First-principles data

Task: estimate the r2SCAN+D4 result for tellurium-I (+4.5% shear, axes [1-100] and [0001]).
Answer: lowest optical phonon frequency at Γ (imaginary shown as negative) 82.79 cm⁻¹

Task: estimate the PBE result for LaCu2InO4 [C2/m].
Answer: atomic volume 16.4 Å3/atom

Q: What does r2SCAN+rVV10 give for GeC [P-6m2] (remark: doubtful)?
A: The N(E) within ~0.2 eV of E_F is 0.364 states/eV per atom.

Q: What does r2SCAN give for orthorhombic HfNbTi2O8 [Pmmm] ((001) plane strained biaxially by -3.6%, remaining dimensions unchanged)?
A: The N(E) within ~0.4 eV of E_F is 0.340 states/eV per atom, the strain energy E_s is 66.64 meV/atom and the average in-plane normal stress (+ tensile, − compressive) is -28.14 GPa.

Task: estimate the PBE0 result for 2H-tungsten telluride [P63/mmc].
Answer: calculated E_g (direct) 2.176 eV

Task: estimate the PET-OMat-S (machine-learned potential) result for orthorhombic Pt5Pd3Pb2Ge2 [Pmm2] (under 4.5 GPa pressure).
Answer: atomic volume 17.3 Å3/atom

Task: estimate the MACE-MPA-0 (machine-learned potential) result for BiRuO3 [R3m].
Answer: elastic stiffness c44 45.19 GPa, polycrystalline Poisson's ratio ν (Hill average) 0.338, aggregate compressional wave velocity V_P 4.445 km s⁻¹, polycrystalline transverse sound velocity 2.200 km s⁻¹ and θ_D from the mean sound velocity 308.9 K

Task: estimate the PBE result for tetragonal KBa4Fe10As10 [I4/m].
Answer: lattice parameter a 8.860 Å and unit-cell parameter c 12.88 Å

Task: estimate the PBE+D3(BJ) result for monoclinic Cd4S3Se [Cm].
Answer: atomic volume 25.8 Å3/atom

Task: estimate the PBE result for monoclinic SnSiCO6 [P2].
Answer: average nearest-neighbor distance at the 4-coordinate Sn site 1.981 Å

Q: What does PBE give for triclinic Al7As3PSb3 [P1] (remark: doubtful)?
A: The effective mass of electrons is 0.34 m_0.

Task: estimate the PBE+D3(BJ) result for trigonal Ga4SeS3 [P3m1] ((0001) in-plane biaxial strain of -1.6%).
Answer: strain energy E_s 5.068 meV/atom and average in-plane normal stress (+ tensile, − compressive) -2.188 GPa

Task: estimate the WC result for orthorhombic Zr3TiN4 [Imma].
Answer: N(E) within ~0.4 eV of E_F 0.389 states/eV per atom

Task: estimate the PBE0 result for trigonal Mo2SeTe3 [P3m1] (-0.8% strain applied along the [0001] axis) (remark: doubtful: the step to a band edge, which was taken from another method's bands, may not hold here).
Answer: calculated E_g (direct) 1.921 eV

Q: What does HSE06@PBE give for monoclinic In4AlGaPAs5 [Cm]?
A: The calculated E_g (direct) is 0.820 eV.

Task: estimate the PBEsol result for B2Te5 [I4/m].
Answer: effective mass of electrons 0.34 m_0